DFT results

We ran HSE06 on the neutral Pt_{Al} defect in LaPt2Al3 (P6/mmm) (36-atom simulation cell, with respect to the elemental phases) (remark: doubtful: it includes the strain energy of another functional's geometry) and found that its formation enthalpy is -0.4 eV.

We ran r2SCAN+SOC on the neutral S_{Se} defect in Cd3ZnS3Se (Amm2) (32-atom simulation cell, with respect to the elemental phases) (remark: doubtful: it includes the strain energy of another functional's geometry) and found that its formation enthalpy is -0.3 eV.

We ran GGA-PBEsol on a neutral Ru vacancy in Nb5Ru (P4/mmm) (24-atom cell, Nb-rich) and found that its formation enthalpy is 2.3 eV.

We ran r2SCAN+SOC on a neutral Pt vacancy (site 2 of 2) in K3Pt2O4 (Cmcm) (36-atom cell, from the pure elements) and found that its formation enthalpy is 2.0 eV.

We ran r2SCAN+rVV10 on a neutral Sn interstitial in ZrMn6GaSn5 (P-6m2) (39-atom cell, from the pure elements) (remark: doubtful: it includes the strain energy of another functional's geometry) and found that its formation enthalpy is 2.7 eV.

We ran GGA-PBEsol on the neutral v_{O} defect (site 1 of 3) in SrGd2Al2O7 (I4/mmm) (48-atom simulation cell, with respect to the elemental phases) and found that its formation enthalpy is 6.7 eV.

When the neutral v_{Al} defect in Sr3Al2SnO9 (P-3m1) (45-atom simulation cell, with respect to the elemental phases) is calculated with MACE-MPA-0 (machine-learned potential), the formation enthalpy is 11.7 eV.

We ran r²SCAN on the neutral v_{N} defect (site 1 of 3) in GaAl5N3As3 (P1) (24-atom simulation cell, with respect to the elemental phases) and found that its formation enthalpy is 2.9 eV.

We ran GGA-PBEsol on the neutral v_{Co} defect in Co2Hf3Si4 (C2/m) (27-atom simulation cell, with respect to the elemental phases) and found that its formation enthalpy is 1.5 eV.

When the neutral v_{Ga} defect (12-fold site) in BaNi4Ga6 (P-6m2) (33-atom simulation cell, with respect to the elemental phases) is calculated with GGA-PBEsol, the formation enthalpy is 1.7 eV.

We ran HSE06 on the neutral v_{Pd} defect in Co3PdN (Pm-3m) (40-atom simulation cell, with respect to the elemental phases) (remark: doubtful: it includes the strain energy of another functional's geometry) and found that its formation enthalpy is 1.0 eV.

When a neutral Ag-on-Al antisite (next to 3 Ir) in IrAg2CuAl4 (P3m1) (32-atom cell, from the pure elements) is calculated with r²SCAN, the formation enthalpy is 2.0 eV.